Simulation summary

Ni5CuGe2 (space group Pbam), Bi substituting for Ge, 1 in 8 / optB88-vdW (remark: doubtful: it includes the strain energy of another functional's geometry) / energy of substitution 2.29 eV
Au2In2SnSb (space group P-4m2, No. 115), substitutional Bi impurity at the Sb site (BiSb), substituted fraction x = 1/4 / LDA (remark: doubtful: it includes the strain energy of another functional's geometry) / energy of substitution 0.04 eV
Hf2TiSSe5 (space group P3m1, No. 156), substitutional Cl impurity at the S site (ClS), substituted fraction x = 1/4 / LDA (remark: doubtful: it includes the strain energy of another functional's geometry) / energy of substitution -0.26 eV
CaLaFe2O6 (space group Pmn21, No. 31), substitutional Y impurity at the La site (YLa), substituted fraction x = 1/4 / r2SCAN+rVV10 (remark: doubtful: it includes the strain energy of another functional's geometry) / energy of substitution 0.15 eV
CdSe (space group Fm-3m), Y substituting for Cd, 1 in 16 / PET-OMat-S (machine-learned potential) / energy of substitution -3.45 eV
Ag3VSSe3 (space group R3m, No. 160), substitutional P impurity at the S site (P_S), substituted fraction x = 1/4 / vdW-DF2 (remark: doubtful) / energy of substitution 1.38 eV
Ti2Ru3Ir3Al4 (space group Imm2, No. 44), substitutional Fe impurity at the Ir site (FeIr) (next to 6 Al, 4 Ir, 2 Ru and 2 Ti), substituted fraction x = 1/6 / HSE / energy of substitution 2.75 eV
ScS (space group P63/mmc), In substituting for Sc, 1 in 16 / r²SCAN / energy of substitution 4.28 eV
MgTaRh2 (space group P4/mmm, No. 123), substitutional Hf impurity at the Ta site (HfTa), substituted fraction x = 1/8 / AM05 (remark: doubtful: it includes the strain energy of another functional's geometry) / energy of substitution -1.15 eV
Ca3Co2O6 (space group R-3c, No. 167), substitutional Mg impurity at the Co site (MgCo) (site 1 of 2), substituted fraction x = 1/8 / HSE (remark: doubtful: it includes the strain energy of another functional's geometry) / energy of substitution -1.64 eV
PdCu6Zn (space group P-6m2, No. 187), substitutional Sn impurity at the Zn site (SnZn), substituted fraction x = 1/6 / PET-OMAD-S (machine-learned potential) / energy of substitution 0.39 eV
In3P2Sb (space group Cm, No. 8), substitutional Sn impurity at the In site (SnIn) (site 1 of 6), substituted fraction x = 1/18 / r2SCAN+SOC (remark: doubtful: it includes the strain energy of another functional's geometry) / energy of substitution 1.08 eV
Mg2YPd5 (space group I4/mmm, No. 139), substitutional In impurity at the Mg site (InMg), substituted fraction x = 1/8 / HSE / energy of substitution 0.10 eV
Pb5STe4 (space group C2/m, No. 12), substitutional Bi impurity at the Pb site (BiPb) (next to 6 Te), substituted fraction x = 1/15 / PET-MAD-S 1.6 (machine-learned potential) / energy of substitution 0.90 eV
Nb2TiSiC4 (space group P3m1, No. 156), substitutional Ta impurity at the Nb site (TaNb) (site 2 of 2), substituted fraction x = 1/8 / GGA-PBEsol / energy of substitution -0.14 eV
copper(II) chromite (CuCr2O4) (space group I41/amd, No. 141), substitutional Ni impurity at the Cu site (NiCu), substituted fraction x = 1/4 / optPBE-vdW (remark: doubtful: it includes the strain energy of another functional's geometry) / energy of substitution 0.07 eV
Al4Hf2ZrC6 (space group R-3m, No. 166), substitutional Sn impurity at the Al site (SnAl) (site 1 of 2), substituted fraction x = 1/16 / r²SCAN / energy of substitution 2.16 eV
kyanite (Al2SiO5), substitutional Ru impurity at the Al site (RuAl) (site 1 of 4), substituted fraction x = 1/8 / vdW-DF2 (remark: doubtful: it includes the strain energy of another functional's geometry) / energy of substitution 6.94 eV
Zr5RuSb3 (space group P63/mcm, No. 193), substitutional Pb impurity at the Sb site (PbSb), substituted fraction x = 1/12 / r²SCAN / energy of substitution 0.64 eV
BiB2O4F (space group P32, No. 145), substitutional In impurity at the B site (InB) (next to 1 F and 3 O), substituted fraction x = 1/6 / GGA-PBEsol / energy of substitution 3.76 eV
MgO8Cl2 (space group P21/c, No. 14), substitutional N impurity at the O site (NO) (site 4 of 4), substituted fraction x = 1/32 / r²SCAN / energy of substitution 4.51 eV
FePd3 (space group I4/mmm, No. 139), substitutional Ni impurity at the Fe site (NiFe), substituted fraction x = 1/8 / GGA-PBEsol / energy of substitution 0.39 eV
pyrite-type PdN2 (space group Pa-3), Ru substituting for Pd, 1 in 16 / MACE-MPA-0 (machine-learned potential) / energy of substitution 0.01 eV
BeAg2SnTe4 (space group I-42m, No. 121), substitutional Hg impurity at the Ag site (HgAg), substituted fraction x = 1/8 / SevenNet-l3i5 (machine-learned potential) / energy of substitution -0.14 eV